First-principles data

cubic lead titanium oxide
functional: DFT (LDA)
calculated band-gap energy: 1.5 eV

Ti2TaHfSi4 in Pm, monoclinic
functional: DFT-PBEsol
mass density: 7.758 g cm⁻³
mean NN distance: 2.498 Å
unit-cell parameter a: 5.044 Å
lattice parameter b: 3.686 Å
c: 6.534 Å
lattice parameter β (conventional cell): 90.58 degrees

In3Mg in Pm-3m, cubic
functional: DFT-PBEsol
remark: without LO-TO splitting
highest-frequency Γ mode without LO–TO splitting: 180 cm^-1

BaRu2P2 in I4/mmm
functional: DFT-PBEsol
average DOS within approximately ±0.2 eV of the Fermi level: 0.323 states/eV per atom